Simulation summary

Crystal, Case, Method, Remark, Result
an O vacancy near the interface of orthorhombic Hf0.5Zr0.5O2(100) on amorphous Al2O3, "5.1 Å into the amorphous Al2O3 from interface 2, at a site bonded to 3 Al", r2SCAN, one site in one model; a metastable level in HSE06; a lower structure may be missing; the same calculation in HSE06 missed its lab check, (+2/+1) charge transition level above the VBM of orthorhombic Hf0.5Zr0.5O2 2.43 eV
oxygen interstitial near the interface between orthorhombic Hf0.5Zr0.5O2(100) and amorphous SiO2, "0.1 Å into the orthorhombic Hf0.5Zr0.5O2 from interface 1, bonded to 2 Hf + 1 Zr at charge +1, bonded to 1 Hf + 1 Si + 1 Zr at charge -2", r2SCAN, one site in one model; a metastable level in HSE06; the defect moves or rebonds away from this site; the same calculation in HSE06 missed its lab check, (0/-1) charge transition level above the VBM of orthorhombic Hf0.5Zr0.5O2 1.72 eV; (-1/-2) charge transition level above the VBM of orthorhombic Hf0.5Zr0.5O2 0.81 eV